{"formula": "RuScSi2Y", "sg": "No. 119", "xc": "r²SCAN", "field gradient Vzz (Y) [×10²¹ V/m²]": -1.97, "field gradient's asymmetry (Y)": 0.00, "field gradient Vzz (Sc) [×10²¹ V/m²]": 2.05, "field gradient's asymmetry (Sc)": 0.00, "quadrupole coupling size (Sc) [MHz]": 10.9, "highest NQR line (Sc) [MHz]": 2.34}
{"formula": "GeK2S4U", "sg": "No. 10", "xc": "r²SCAN+rVV10", "energy above hull [meV/atom]": 66, "cohesive energy [eV/atom]": 4.37, "density [g/cm³]": 4.23, "formation energy with spin-orbit coupling [eV/atom]": -1.339}
{"formula": "O16Rh3Sr8Ta", "sg": "No. 82", "xc": "r²SCAN", "states at the Fermi level per eV per atom of its element (Sr 4d)": 0.026, "states at the Fermi level per eV per atom of its element (Rh 4d)": 1.25, "states at the Fermi level per eV per atom of its element (Ta 5d)": 0.019, "states at the Fermi level per eV per atom of its element (O 2p)": 0.15}
{"formula": "Fe5GaV4", "sg": "No. 123", "xc": "r²SCAN", "formation energy [eV/atom]": -0.07}
{"formula": "Br6CdPa", "sg": "No. 12", "xc": "HSE06", "calculated band gap [eV]": 2.79}
{"formula": "Ag2GeS3", "sg": "No. 36", "xc": "r²SCAN", "band centre from the valence band top (filled shells, S 3p) [eV]": -3.31}
{"formula": "ordered Mg0.5Cd0.5Te", "sg": "No. 156", "xc": "r²SCAN+rVV10", "formation energy [eV/atom]": -0.70}
{"formula": "C2GaV4", "sg": "No. 63", "xc": "r²SCAN", "electrons per atom (filled shells, V 3d)": 3.9, "band centre from the Fermi level (filled shells, V 3d) [eV]": -2.55, "electrons per atom (filled shells, Ga 4s)": 1.2, "band centre from the Fermi level (filled shells, Ga 4s) [eV]": -7.35, "electrons per atom (filled shells, Ga 4p)": 2.5, "band centre from the Fermi level (filled shells, Ga 4p) [eV]": -3.13}